Relaxed structures from a DFT study of these cases:
- tricarbonyl(trimethylenemethane)ruthenium adsorbed on a full inhibitor layer of hexafluoroacetylacetone (enol) (bound by Hhfac → C5HO2F6* + ½ H2; 2.5 per nm²) on bare Ru(0001)
- the reaction Ru(tmm)(CO)3 → C7H5O3Ru* + H* (by C-H scission; Ru(tmm)(CO)3 = tricarbonyl(trimethylenemethane)ruthenium) at a full inhibitor layer of hexafluoroacetylacetone (enol) (bound by Hhfac → C5HO2F6* + ½ H2; 2.5 per nm²) on bare Ru(0001)
- the reaction [C5HF6O2]* + Ru(tmm)(CO)3 → [C5HF6O2]Ru(tmm)(CO)2* + CO (Ru(tmm)(CO)3 = tricarbonyl(trimethylenemethane)ruthenium) at a full inhibitor layer of hexafluoroacetylacetone (enol) (bound by Hhfac → C5HO2F6* + ½ H2; 2.5 per nm²) on bare Ru(0001)
- tricarbonyl(trimethylenemethane)ruthenium adsorbed on a full inhibitor layer of hexafluoroacetylacetone (enol) (bound by Hhfac → C5HO2F6* + ½ H2; 2.5 per nm²), less one molecule per cell, on bare Ru(0001)
- the reaction [C5HF6O2]* + Ru(tmm)(CO)3 → [C5HF6O2]Ru(tmm)(CO)2* + CO (Ru(tmm)(CO)3 = tricarbonyl(trimethylenemethane)ruthenium) at a full inhibitor layer of hexafluoroacetylacetone (enol) (bound by Hhfac → C5HO2F6* + ½ H2; 2.5 per nm²), less one molecule per cell, on bare Ru(0001)
- the reaction Ru(tmm)(CO)3 → Ru(tmm)(CO)3* (between the inhibitors; Ru(tmm)(CO)3 = tricarbonyl(trimethylenemethane)ruthenium) at a full inhibitor layer of hexafluoroacetylacetone (enol) (bound by Hhfac → C5HO2F6* + ½ H2; 2.5 per nm²), less one molecule per cell, on bare Ru(0001)
- the reaction Ru(tmm)(CO)3 → C7H5O3Ru* + H* (by C-H scission; Ru(tmm)(CO)3 = tricarbonyl(trimethylenemethane)ruthenium) at a full inhibitor layer of hexafluoroacetylacetone (enol) (bound by Hhfac → C5HO2F6* + ½ H2; 2.5 per nm²), less one molecule per cell, on bare Ru(0001)

They can include metastable forms and reference structures, such as a clean host or a free molecule. Learned potentials proposed many of the starting structures, and made any amorphous part.

A slab (C27F24H10O11Ru101), relaxed in r2SCAN+rVV10 with the first 50 atoms held:
173
Lattice="13.485 0 0 -6.7425 11.6784 0 0 0 30" pbc="T T F"
Ru 0 1.557 6
Ru 2.697 1.557 6
Ru 5.394 1.557 6
Ru 8.091 1.557 6
Ru 10.788 1.557 6
Ru -1.349 3.893 6
Ru 1.348 3.893 6
Ru 4.045 3.893 6
Ru 6.742 3.893 6
Ru 9.439 3.893 6
Ru -2.697 6.229 6
Ru 0 6.229 6
Ru 2.697 6.229 6
Ru 5.394 6.229 6
Ru 8.091 6.229 6
Ru -4.046 8.564 6
Ru -1.349 8.564 6
Ru 1.348 8.564 6
Ru 4.045 8.564 6
Ru 6.742 8.564 6
Ru -5.394 10.9 6
Ru -2.697 10.9 6
Ru 0 10.9 6
Ru 2.697 10.9 6
Ru 5.394 10.9 6
Ru 1.348 0.779 8.126
Ru 4.045 0.779 8.126
Ru 6.742 0.779 8.126
Ru 9.439 0.779 8.126
Ru 12.136 0.779 8.126
Ru 0 3.114 8.126
Ru 2.697 3.114 8.126
Ru 5.394 3.114 8.126
Ru 8.091 3.114 8.126
Ru 10.788 3.114 8.126
Ru -1.349 5.45 8.126
Ru 1.348 5.45 8.126
Ru 4.045 5.45 8.126
Ru 6.742 5.45 8.126
Ru 9.439 5.45 8.126
Ru -2.697 7.786 8.126
Ru 0 7.786 8.126
Ru 2.697 7.786 8.126
Ru 5.394 7.786 8.126
Ru 8.091 7.786 8.126
Ru -4.046 10.121 8.126
Ru -1.349 10.121 8.126
Ru 1.348 10.121 8.126
Ru 4.045 10.121 8.126
Ru 6.742 10.121 8.126
Ru -0.011 1.557 10.24
Ru 8.089 1.55 10.227
Ru 1.355 3.865 10.233
Ru 6.732 3.87 10.233
Ru -0.018 6.245 10.227
Ru 2.715 6.24 10.221
Ru 5.401 6.232 10.222
Ru 8.099 6.24 10.235
Ru 1.337 8.558 10.243
Ru -5.399 10.89 10.243
Ru 5.376 1.541 10.292
Ru 2.714 1.567 10.265
Ru 10.786 1.555 10.265
Ru -1.347 3.89 10.255
Ru 4.044 3.9 10.266
Ru 9.438 3.903 10.261
Ru -2.695 6.237 10.258
Ru -4.052 8.548 10.251
Ru -1.34 8.561 10.273
Ru 4.056 8.581 10.252
Ru 6.76 8.587 10.287
Ru -2.705 10.904 10.254
Ru -0.021 10.905 10.269
Ru 2.694 10.902 10.259
Ru 5.402 10.906 10.263
Ru 1.372 5.447 12.214
Ru 6.747 5.42 12.242
Ru 1.379 0.813 12.3
Ru 6.758 0.795 12.307
Ru 9.401 0.783 12.273
Ru 12.147 0.791 12.302
Ru 2.714 3.146 12.314
Ru 5.36 3.11 12.3
Ru 8.067 3.094 12.272
Ru 10.774 3.105 12.313
Ru 0.013 3.17 12.334
Ru -1.316 5.407 12.296
Ru 9.434 5.448 12.295
Ru 4.093 5.51 12.326
Ru -2.677 7.789 12.299
Ru 2.68 7.804 12.275
Ru 5.372 7.776 12.29
Ru -4.021 10.136 12.277
Ru -1.344 10.115 12.287
Ru 1.323 10.13 12.279
Ru 4.042 10.128 12.29
Ru 4.005 0.702 12.376
Ru 8.097 7.724 12.446
Ru 6.716 10.15 12.445
Ru 0.008 7.783 12.465
O 8.118 1.546 13.994
O -0.314 4.537 14.005
O 5.01 6.584 14.002
O -3.726 11.153 14.044
C 0.752 5.426 14.224
C 6.269 5.983 14.212
O 2.402 7.925 14.245
C 1.772 0.093 14.286
O 12.299 0.684 14.304
O 9.288 5.572 14.298
O 10.667 3.08 14.366
C 1.086 7.95 14.449
C -6.076 10.778 14.443
C 8.708 6.734 14.545
C 0.247 6.803 14.464
C 7.324 7.008 14.482
C 6.045 11.151 14.506
F 1.228 10.293 14.697
F 3.861 10.256 14.692
F 2.393 3.782 14.776
F -2.695 7.848 14.777
F 5.293 3.904 14.899
H -0.692 6.879 15.007
H 6.993 7.888 15.019
H 7.665 9.873 14.975
F 6.056 0.565 15.248
C 8.191 1.613 15.291
C 1.704 4.869 15.267
C 6.113 4.93 15.29
C 0.711 9.147 15.294
C -3.878 7.577 15.433
F -0.594 9.351 15.445
C 5.069 10.354 15.351
C 10.305 2.895 15.542
C 1.944 0.915 15.551
F 3.134 1.537 15.581
F 7.283 4.381 15.631
F 0.973 1.81 15.731
F 2.626 5.74 15.662
F 5.441 9.113 15.656
F -4.376 8.748 15.82
C 9.197 2.168 16.03
C 6.979 1.078 16.069
F -1.844 4.742 16.224
F 1.057 4.439 16.356
F 5.565 5.438 16.403
F -3.543 6.898 16.528
F 1.273 9.083 16.497
F 4.808 10.997 16.488
F 1.917 0.097 16.635
C 11.201 3.55 16.619
F 6.397 2.056 16.774
F 7.354 0.129 16.938
F -1.231 2.762 16.864
H 9.071 2.14 17.104
H 3.452 3.061 17.378
O -2.233 11.07 17.697
F 10.54 3.722 17.775
C 3.821 3.371 18.347
H 4.587 4.136 18.343
C 4.401 0.245 18.452
H 1.666 1.803 18.548
C 2.084 2.142 19.488
C 2.964 3.268 19.485
Ru 4.267 1.662 19.732
C 6.148 1.972 19.818
O 7.274 2.187 19.824
H 1.492 1.947 20.373
C 3.592 3.551 20.738
H 4.353 4.321 20.777
C 4.109 0.533 21.268
H 3.036 3.384 21.651
O -2.747 11.563 22.204

A slab (C27F24H10O11Ru101), relaxed in r2SCAN+rVV10 with the first 50 atoms held:
173
Lattice="13.485 0 0 -6.7425 11.6784 0 0 0 30" pbc="T T F"
Ru 0 1.557 6
Ru 2.697 1.557 6
Ru 5.394 1.557 6
Ru 8.091 1.557 6
Ru 10.788 1.557 6
Ru -1.349 3.893 6
Ru 1.348 3.893 6
Ru 4.045 3.893 6
Ru 6.742 3.893 6
Ru 9.439 3.893 6
Ru -2.697 6.229 6
Ru 0 6.229 6
Ru 2.697 6.229 6
Ru 5.394 6.229 6
Ru 8.091 6.229 6
Ru -4.046 8.564 6
Ru -1.349 8.564 6
Ru 1.348 8.564 6
Ru 4.045 8.564 6
Ru 6.742 8.564 6
Ru -5.394 10.9 6
Ru -2.697 10.9 6
Ru 0 10.9 6
Ru 2.697 10.9 6
Ru 5.394 10.9 6
Ru 1.348 0.779 8.126
Ru 4.045 0.779 8.126
Ru 6.742 0.779 8.126
Ru 9.439 0.779 8.126
Ru 12.136 0.779 8.126
Ru 0 3.114 8.126
Ru 2.697 3.114 8.126
Ru 5.394 3.114 8.126
Ru 8.091 3.114 8.126
Ru 10.788 3.114 8.126
Ru -1.349 5.45 8.126
Ru 1.348 5.45 8.126
Ru 4.045 5.45 8.126
Ru 6.742 5.45 8.126
Ru 9.439 5.45 8.126
Ru -2.697 7.786 8.126
Ru 0 7.786 8.126
Ru 2.697 7.786 8.126
Ru 5.394 7.786 8.126
Ru 8.091 7.786 8.126
Ru -4.046 10.121 8.126
Ru -1.349 10.121 8.126
Ru 1.348 10.121 8.126
Ru 4.045 10.121 8.126
Ru 6.742 10.121 8.126
Ru -0.011 1.557 10.24
Ru 8.089 1.55 10.227
Ru 1.355 3.865 10.234
Ru 6.732 3.87 10.233
Ru -0.018 6.245 10.227
Ru 2.714 6.24 10.221
Ru 5.401 6.232 10.222
Ru 8.099 6.24 10.235
Ru 1.337 8.558 10.243
Ru -5.399 10.89 10.243
Ru 5.376 1.541 10.293
Ru 2.714 1.567 10.265
Ru 10.786 1.555 10.265
Ru -1.347 3.89 10.255
Ru 4.044 3.9 10.266
Ru 9.438 3.903 10.261
Ru -2.695 6.237 10.258
Ru -4.052 8.548 10.252
Ru -1.34 8.561 10.273
Ru 4.056 8.581 10.252
Ru 6.76 8.586 10.288
Ru -2.705 10.904 10.254
Ru -0.021 10.905 10.269
Ru 2.694 10.902 10.259
Ru 5.402 10.906 10.263
Ru 1.371 5.447 12.214
Ru 6.748 5.42 12.241
Ru 1.379 0.812 12.299
Ru 6.758 0.794 12.308
Ru 9.401 0.783 12.273
Ru 12.147 0.791 12.302
Ru 2.713 3.146 12.314
Ru 5.361 3.111 12.3
Ru 8.067 3.094 12.271
Ru 10.774 3.105 12.313
Ru 0.013 3.17 12.334
Ru -1.316 5.407 12.296
Ru 9.434 5.448 12.295
Ru 4.092 5.51 12.325
Ru -2.677 7.789 12.3
Ru 2.679 7.804 12.275
Ru 5.372 7.775 12.29
Ru -4.021 10.136 12.277
Ru -1.344 10.115 12.287
Ru 1.323 10.13 12.279
Ru 4.042 10.128 12.29
Ru 4.005 0.701 12.376
Ru 8.097 7.724 12.447
Ru 6.717 10.15 12.445
Ru 0.008 7.783 12.465
O 8.117 1.546 13.994
O -0.314 4.536 14.006
O 5.009 6.58 14.002
O -3.726 11.152 14.044
C 0.752 5.425 14.224
C 6.267 5.979 14.212
O 2.402 7.926 14.245
C 1.773 0.093 14.285
O 12.299 0.684 14.304
O 9.287 5.571 14.299
O 10.667 3.08 14.366
C 1.085 7.95 14.449
C -6.076 10.778 14.442
C 8.706 6.731 14.546
C 0.247 6.803 14.464
C 7.322 7.004 14.484
C 6.045 11.151 14.506
F 1.228 10.293 14.697
F 3.861 10.257 14.692
F 2.395 3.782 14.775
F -2.698 7.847 14.778
F 5.305 3.887 14.882
H -0.692 6.879 15.007
H 6.99 7.884 15.019
H 7.665 9.873 14.975
F 6.054 0.57 15.249
C 8.192 1.612 15.291
C 1.705 4.869 15.267
C 6.112 4.921 15.286
C 0.71 9.147 15.293
C -3.88 7.575 15.434
F -0.595 9.351 15.442
C 5.069 10.353 15.351
C 10.307 2.893 15.542
C 1.944 0.915 15.55
F 3.133 1.537 15.582
F 7.284 4.382 15.634
F 0.973 1.811 15.729
F 2.626 5.741 15.661
F 5.441 9.113 15.655
F -4.379 8.746 15.821
C 9.199 2.166 16.03
C 6.981 1.078 16.07
F -1.847 4.741 16.227
F 1.06 4.438 16.356
F 5.548 5.417 16.395
F -3.545 6.897 16.529
F 1.271 9.082 16.497
F 4.809 10.996 16.489
F 1.914 0.098 16.635
C 11.204 3.546 16.618
F 6.402 2.056 16.778
F 7.353 0.126 16.936
F -1.223 2.761 16.855
H 9.074 2.137 17.105
H 3.49 3.042 17.402
O -2.239 11.026 17.654
F 10.548 3.71 17.778
C 4.401 0.19 18.423
C 3.862 3.326 18.378
H 4.64 4.079 18.391
H 1.686 1.785 18.543
C 2.106 2.099 19.49
C 3.001 3.213 19.512
Ru 4.282 1.584 19.729
C 6.166 1.869 19.826
O 7.294 2.071 19.832
H 1.51 1.893 20.37
C 3.631 3.461 20.772
H 4.401 4.22 20.829
C 4.103 0.427 21.242
H 3.07 3.283 21.68
O -2.769 11.435 22.16

A slab (C27F24H10O11Ru101), relaxed in r2SCAN+rVV10 with the first 50 atoms held:
173
Lattice="13.485 0 0 -6.7425 11.6784 0 0 0 30" pbc="T T F"
Ru 0 1.557 6
Ru 2.697 1.557 6
Ru 5.394 1.557 6
Ru 8.091 1.557 6
Ru 10.788 1.557 6
Ru -1.349 3.893 6
Ru 1.348 3.893 6
Ru 4.045 3.893 6
Ru 6.742 3.893 6
Ru 9.439 3.893 6
Ru -2.697 6.229 6
Ru 0 6.229 6
Ru 2.697 6.229 6
Ru 5.394 6.229 6
Ru 8.091 6.229 6
Ru -4.046 8.564 6
Ru -1.349 8.564 6
Ru 1.348 8.564 6
Ru 4.045 8.564 6
Ru 6.742 8.564 6
Ru -5.394 10.9 6
Ru -2.697 10.9 6
Ru 0 10.9 6
Ru 2.697 10.9 6
Ru 5.394 10.9 6
Ru 1.348 0.779 8.126
Ru 4.045 0.779 8.126
Ru 6.742 0.779 8.126
Ru 9.439 0.779 8.126
Ru 12.136 0.779 8.126
Ru 0 3.114 8.126
Ru 2.697 3.114 8.126
Ru 5.394 3.114 8.126
Ru 8.091 3.114 8.126
Ru 10.788 3.114 8.126
Ru -1.349 5.45 8.126
Ru 1.348 5.45 8.126
Ru 4.045 5.45 8.126
Ru 6.742 5.45 8.126
Ru 9.439 5.45 8.126
Ru -2.697 7.786 8.126
Ru 0 7.786 8.126
Ru 2.697 7.786 8.126
Ru 5.394 7.786 8.126
Ru 8.091 7.786 8.126
Ru -4.046 10.121 8.126
Ru -1.349 10.121 8.126
Ru 1.348 10.121 8.126
Ru 4.045 10.121 8.126
Ru 6.742 10.121 8.126
Ru 5.408 1.547 10.225
Ru -0.024 1.562 10.244
Ru 2.708 1.585 10.22
Ru 1.349 3.888 10.229
Ru 4.042 3.912 10.247
Ru 6.731 3.868 10.23
Ru 2.728 6.245 10.238
Ru 5.405 6.21 10.241
Ru 8.095 6.223 10.245
Ru -0.014 6.253 10.22
Ru -4.044 8.554 10.242
Ru 6.758 8.562 10.236
Ru -5.395 10.884 10.22
Ru -2.685 10.9 10.238
Ru 10.792 1.549 10.277
Ru 8.121 1.553 10.259
Ru -1.361 3.876 10.253
Ru 9.451 3.891 10.261
Ru -2.707 6.238 10.255
Ru -1.345 8.576 10.28
Ru 1.343 8.55 10.26
Ru 4.045 8.589 10.261
Ru 0.001 10.893 10.254
Ru 2.7 10.899 10.287
Ru 5.389 10.92 10.259
Ru 1.363 0.806 12.202
Ru 1.367 5.452 12.219
Ru 5.382 7.774 12.249
Ru 4.002 0.83 12.276
Ru 8.091 3.13 12.284
Ru -0.029 3.165 12.308
Ru 2.712 3.155 12.289
Ru -1.327 5.415 12.259
Ru 6.738 5.415 12.291
Ru 9.431 5.448 12.303
Ru -2.694 7.774 12.298
Ru 2.683 7.794 12.338
Ru -4.08 10.093 12.264
Ru 1.33 10.079 12.31
Ru 4.098 10.13 12.346
Ru 6.747 10.114 12.297
Ru 6.799 0.745 12.363
Ru 9.486 0.76 12.382
Ru 12.241 0.772 12.401
Ru 5.344 3.014 12.41
Ru 10.774 3.084 12.369
Ru 4.088 5.497 12.35
Ru 0.007 7.721 12.354
Ru 8.098 7.722 12.413
Ru -1.35 10.128 12.385
C -2.744 11.118 13.736
C 6.543 2.444 13.904
O -0.391 4.598 13.972
O 5.003 6.701 13.98
O 1.235 0.816 14.135
C 0.134 11.246 14.104
C 0.72 5.385 14.195
C -0.056 0.383 14.281
O 9.249 5.644 14.311
C 6.259 6.108 14.258
O -3.657 10.501 14.307
O 7.568 2.939 14.366
O 10.712 3.338 14.412
C 0.331 6.854 14.388
C 7.327 7.136 14.41
O 4.379 9.919 14.413
O 0.848 10.324 14.445
C 6.681 10.526 14.432
O 9.42 0.614 14.496
C 8.703 6.826 14.523
O 2.452 7.932 14.517
Ru 5.409 0.783 14.619
F 2.102 3.513 14.702
F -2.701 7.939 14.854
H 7.035 8.052 14.898
H -0.603 6.894 14.953
C 1.395 7.588 15.048
C 5.477 9.969 14.993
H -5.909 10.239 14.979
C 1.604 4.693 15.224
F -0.435 2.404 15.42
F 5.132 4.348 15.374
C -3.921 7.67 15.449
C 6.05 5.327 15.544
C -0.482 1.083 15.555
C 10.3 3.255 15.591
F 2.668 5.421 15.582
C 9.329 1.017 15.68
H 2.809 0.766 15.792
F -4.463 8.822 15.815
F 11.772 0.741 15.945
H 3.54 2.453 15.948
C 3.678 1.383 15.971
F 7.169 4.797 16.044
F -1.901 5.225 16.092
C 9.511 2.288 16.202
F 0.967 4.337 16.335
F 2.811 10.412 16.327
H -2.47 10.49 16.272
C 5.489 9.391 16.447
C -1.646 11.176 16.417
F 5.554 6.123 16.509
F 0.347 0.757 16.575
C 4.817 0.874 16.637
C 5.948 1.732 16.582
H 5.778 2.794 16.561
C 10.916 4.215 16.636
F -3.648 7.016 16.57
C 1.156 7.834 16.566
F 4.576 8.449 16.576
F 0.32 8.875 16.724
F 6.688 8.865 16.759
H -0.722 10.763 16.778
C 2.459 11.598 16.786
H 6.897 1.407 16.96
F 0.54 6.767 17.099
H 9.355 2.408 17.264
F 2.256 8.049 17.257
F 1.205 11.466 17.278
F -1.712 3.546 17.431
F 9.955 4.696 17.442
F 5.263 10.341 17.356
F 9.963 0.22 17.846

A slab (C27F24H10O11Ru101), relaxed in r2SCAN+rVV10 with the first 50 atoms held:
173
Lattice="13.485 0 0 -6.7425 11.6784 0 0 0 30" pbc="T T F"
Ru 0 1.557 6
Ru 2.697 1.557 6
Ru 5.394 1.557 6
Ru 8.091 1.557 6
Ru 10.788 1.557 6
Ru -1.349 3.893 6
Ru 1.348 3.893 6
Ru 4.045 3.893 6
Ru 6.742 3.893 6
Ru 9.439 3.893 6
Ru -2.697 6.229 6
Ru 0 6.229 6
Ru 2.697 6.229 6
Ru 5.394 6.229 6
Ru 8.091 6.229 6
Ru -4.046 8.564 6
Ru -1.349 8.564 6
Ru 1.348 8.564 6
Ru 4.045 8.564 6
Ru 6.742 8.564 6
Ru -5.394 10.9 6
Ru -2.697 10.9 6
Ru 0 10.9 6
Ru 2.697 10.9 6
Ru 5.394 10.9 6
Ru 1.348 0.779 8.126
Ru 4.045 0.779 8.126
Ru 6.742 0.779 8.126
Ru 9.439 0.779 8.126
Ru 12.136 0.779 8.126
Ru 0 3.114 8.126
Ru 2.697 3.114 8.126
Ru 5.394 3.114 8.126
Ru 8.091 3.114 8.126
Ru 10.788 3.114 8.126
Ru -1.349 5.45 8.126
Ru 1.348 5.45 8.126
Ru 4.045 5.45 8.126
Ru 6.742 5.45 8.126
Ru 9.439 5.45 8.126
Ru -2.697 7.786 8.126
Ru 0 7.786 8.126
Ru 2.697 7.786 8.126
Ru 5.394 7.786 8.126
Ru 8.091 7.786 8.126
Ru -4.046 10.121 8.126
Ru -1.349 10.121 8.126
Ru 1.348 10.121 8.126
Ru 4.045 10.121 8.126
Ru 6.742 10.121 8.126
Ru -0.013 1.555 10.249
Ru 5.388 1.55 10.248
Ru 1.353 3.869 10.233
Ru 6.734 3.878 10.232
Ru -0.021 6.244 10.227
Ru 2.715 6.239 10.216
Ru 5.402 6.223 10.229
Ru 8.098 6.236 10.242
Ru 1.33 8.57 10.239
Ru 4.05 8.588 10.242
Ru 6.756 8.566 10.242
Ru -2.683 10.901 10.231
Ru -0.005 10.896 10.248
Ru 2.716 1.564 10.257
Ru 8.093 1.556 10.25
Ru 10.79 1.557 10.262
Ru -1.356 3.879 10.262
Ru 4.041 3.9 10.263
Ru 9.44 3.897 10.265
Ru -2.704 6.227 10.257
Ru -4.045 8.564 10.259
Ru -1.337 8.553 10.27
Ru -5.392 10.886 10.253
Ru 2.689 10.906 10.264
Ru 5.395 10.92 10.256
Ru 1.376 5.439 12.208
Ru 1.337 0.796 12.269
Ru 4.045 0.784 12.34
Ru 6.737 0.789 12.293
Ru 9.432 0.766 12.287
Ru 2.724 3.144 12.306
Ru 5.375 3.108 12.282
Ru 8.059 3.108 12.271
Ru -0.018 3.166 12.323
Ru -1.326 5.409 12.3
Ru 6.742 5.423 12.277
Ru 4.079 5.499 12.335
Ru 9.427 5.465 12.31
Ru -2.706 7.747 12.302
Ru 2.682 7.803 12.258
Ru 5.376 7.781 12.26
Ru -4.06 10.132 12.309
Ru 1.307 10.149 12.292
Ru 6.707 10.117 12.332
Ru 4.051 10.156 12.31
Ru 12.196 0.784 12.383
Ru 10.753 3.101 12.361
Ru -1.358 10.16 12.373
Ru 8.106 7.749 12.45
Ru 0.048 7.756 12.518
H -1.267 8.645 13.341
C -2.562 10.906 13.845
O -0.303 4.488 13.971
O 4.972 6.627 13.965
O 1.019 0.853 14.203
C 0.789 5.317 14.221
C 6.236 6.061 14.243
O 2.492 7.81 14.236
H -3.474 10.303 14.189
C 13.205 0.442 14.326
O 9.242 5.717 14.309
O 10.72 3.34 14.396
C 7.256 7.129 14.442
O 4.095 10.091 14.389
H 6.566 0.467 14.505
C 0.335 6.703 14.482
C 8.65 6.883 14.526
C 1.185 7.837 14.47
C 6.435 10.561 14.456
F 7.923 2.792 14.578
C 4.378 0.334 14.743
F 2.217 3.469 14.748
F 9.182 1.029 14.771
F 1.256 10.18 14.858
C 5.69 0.918 15.004
H -0.598 6.776 15.029
H 6.913 8.017 14.964
C 5.194 10.049 14.978
F -2.757 7.874 15.102
H 7.288 10.262 15.061
H 5.739 1.985 15.162
F 5.347 4.036 15.161
C 1.728 4.681 15.228
C 8.89 2.21 15.381
C 0.85 8.984 15.392
C 10.064 3.166 15.475
C 6.062 5.161 15.46
F 2.788 5.436 15.492
C -4.037 7.722 15.508
C 12.732 1.087 15.632
F -0.557 2.398 15.659
F -4.529 8.963 15.707
F -0.464 9.11 15.669
H 2.523 0.062 15.842
C 3.439 0.638 15.8
F 11.434 0.842 15.891
H 3.289 1.687 16.036
F 7.229 4.77 15.986
O -1.617 5.413 16.178
F 4.469 8.255 16.343
F 1.135 4.386 16.383
F 5.387 5.777 16.436
C 5.088 9.43 16.397
F 8.291 1.916 16.519
F 1.495 8.852 16.549
F -0.058 0.564 16.676
C 10.255 3.747 16.702
F -4.008 7.126 16.704
F 6.298 9.243 16.948
Ru -1.54 11.555 16.864
C -2.316 4.812 16.97
F 4.383 10.233 17.2
H 9.639 3.405 17.519
C 0.217 11.205 17.638
C 5.073 1.435 17.818
C -2.545 10.473 18.13
O 1.204 11.185 18.206
O 4.985 2.418 18.396
C -2.244 5.232 18.463
F -1.607 6.392 18.611
O -3.195 9.881 18.853
F 10.016 5.358 19.009
F -1.583 4.298 19.174

A slab (C27F24H10O11Ru101), relaxed in r2SCAN+rVV10 with the first 50 atoms held:
173
Lattice="13.485 0 0 -6.7425 11.6784 0 0 0 30" pbc="T T F"
Ru 0 1.557 6
Ru 2.697 1.557 6
Ru 5.394 1.557 6
Ru 8.091 1.557 6
Ru 10.788 1.557 6
Ru -1.349 3.893 6
Ru 1.348 3.893 6
Ru 4.045 3.893 6
Ru 6.742 3.893 6
Ru 9.439 3.893 6
Ru -2.697 6.229 6
Ru 0 6.229 6
Ru 2.697 6.229 6
Ru 5.394 6.229 6
Ru 8.091 6.229 6
Ru -4.046 8.564 6
Ru -1.349 8.564 6
Ru 1.348 8.564 6
Ru 4.045 8.564 6
Ru 6.742 8.564 6
Ru -5.394 10.9 6
Ru -2.697 10.9 6
Ru 0 10.9 6
Ru 2.697 10.9 6
Ru 5.394 10.9 6
Ru 1.348 0.779 8.126
Ru 4.045 0.779 8.126
Ru 6.742 0.779 8.126
Ru 9.439 0.779 8.126
Ru 12.136 0.779 8.126
Ru 0 3.114 8.126
Ru 2.697 3.114 8.126
Ru 5.394 3.114 8.126
Ru 8.091 3.114 8.126
Ru 10.788 3.114 8.126
Ru -1.349 5.45 8.126
Ru 1.348 5.45 8.126
Ru 4.045 5.45 8.126
Ru 6.742 5.45 8.126
Ru 9.439 5.45 8.126
Ru -2.697 7.786 8.126
Ru 0 7.786 8.126
Ru 2.697 7.786 8.126
Ru 5.394 7.786 8.126
Ru 8.091 7.786 8.126
Ru -4.046 10.121 8.126
Ru -1.349 10.121 8.126
Ru 1.348 10.121 8.126
Ru 4.045 10.121 8.126
Ru 6.742 10.121 8.126
Ru -0.013 1.555 10.249
Ru 5.389 1.55 10.248
Ru 8.094 1.556 10.249
Ru 1.353 3.869 10.233
Ru 6.734 3.878 10.231
Ru -0.021 6.244 10.228
Ru 2.715 6.238 10.216
Ru 5.402 6.223 10.229
Ru 8.099 6.236 10.242
Ru 1.33 8.57 10.239
Ru 4.05 8.588 10.242
Ru 6.756 8.566 10.242
Ru -2.683 10.902 10.232
Ru -0.006 10.896 10.248
Ru 2.716 1.563 10.258
Ru 10.79 1.557 10.262
Ru -1.357 3.879 10.262
Ru 4.041 3.899 10.263
Ru 9.44 3.897 10.265
Ru -2.703 6.227 10.257
Ru -4.045 8.564 10.258
Ru -1.337 8.553 10.27
Ru -5.392 10.886 10.253
Ru 2.689 10.905 10.264
Ru 5.395 10.92 10.256
Ru 1.377 5.438 12.208
Ru 1.337 0.796 12.269
Ru 4.046 0.783 12.343
Ru 6.739 0.789 12.289
Ru 9.431 0.766 12.287
Ru 2.725 3.143 12.307
Ru 5.375 3.106 12.282
Ru 8.058 3.107 12.271
Ru -0.018 3.166 12.323
Ru -1.327 5.409 12.301
Ru 6.743 5.422 12.275
Ru 4.079 5.499 12.334
Ru 9.427 5.465 12.31
Ru -2.707 7.747 12.302
Ru 2.682 7.803 12.259
Ru 5.375 7.781 12.26
Ru -4.059 10.132 12.309
Ru 1.306 10.15 12.292
Ru 6.707 10.117 12.333
Ru 4.05 10.156 12.31
Ru 12.195 0.785 12.382
Ru 10.752 3.1 12.36
Ru -1.358 10.162 12.376
Ru 8.106 7.749 12.45
Ru 0.048 7.755 12.518
H -1.273 8.641 13.339
C -2.569 10.908 13.845
O -0.303 4.487 13.971
O 4.971 6.623 13.964
O 1.015 0.859 14.202
C 0.79 5.315 14.221
C 6.235 6.059 14.241
O 2.492 7.809 14.237
H -3.481 10.293 14.177
C 13.202 0.446 14.327
O 9.244 5.719 14.309
O 10.712 3.334 14.396
C 7.254 7.127 14.442
O 4.094 10.092 14.388
H 6.537 0.479 14.548
C 0.336 6.701 14.482
C 8.649 6.883 14.526
C 1.186 7.836 14.471
C 6.433 10.564 14.456
F 7.913 2.762 14.585
C 4.356 0.315 14.772
F 9.194 1.014 14.76
F 2.218 3.467 14.75
F 1.251 10.18 14.86
H -0.598 6.774 15.029
H 6.909 8.014 14.963
C 5.193 10.051 14.978
C 5.659 0.902 15.065
F 5.35 4.028 15.145
F -2.761 7.876 15.114
H 7.286 10.266 15.061
H 5.698 1.966 15.245
C 1.728 4.679 15.228
C 8.891 2.188 15.379
C 0.848 8.983 15.392
C 10.056 3.155 15.473
C 6.063 5.152 15.452
F 2.787 5.435 15.493
C -4.043 7.722 15.512
C 12.732 1.089 15.636
F -0.563 2.4 15.662
F -4.538 8.962 15.711
F -0.467 9.105 15.668
H 2.491 0 15.84
C 3.402 0.586 15.822
F 11.437 0.838 15.902
F 7.231 4.76 15.975
H 3.241 1.626 16.085
O -1.632 5.408 16.168
F 4.49 8.245 16.337
F 1.133 4.384 16.383
F 5.387 5.76 16.432
C 5.087 9.432 16.396
F 8.303 1.878 16.519
F 1.493 8.852 16.55
F -0.049 0.568 16.676
C 10.241 3.742 16.698
F -4.021 7.125 16.709
Ru -1.579 11.496 16.892
C -2.335 4.812 16.962
F 6.296 9.266 16.957
F 4.361 10.221 17.193
H 9.625 3.4 17.516
C 0.178 11.167 17.672
C 4.995 1.348 17.882
C -2.588 10.373 18.123
O 1.159 11.156 18.25
O 4.88 2.313 18.485
C -2.266 5.247 18.451
F -1.677 6.435 18.583
O -3.238 9.756 18.823
F 9.997 5.325 19.012
F -1.556 4.348 19.16
